First-principles data

GGA-PBEsol gives the (110) zinc-blende SiGe surface (7.9 Å slab, dangling bonds saturated with H) a distance between the film's outermost nuclei other than H of 5.842 Å and a shortest distance between two atoms other than H of 2.390 Å.
GGA-PBEsol gives the (0001) 4H-Ge surface (P6_3/mmc, hexagonal) (13.2 Å slab, dangling bonds saturated with H) a distance between the film's outermost nuclei other than H of 10.58 Å and a shortest distance between two atoms other than H of 2.447 Å.
LDA predicts that the (10-10) hexagonal SnGe surface (P6_3mc, hexagonal) (11.1 Å slab, dangling bonds saturated with H) has a distance between the film's outermost nuclei other than H of 8.545 Å and a shortest distance between two atoms other than H of 2.603 Å.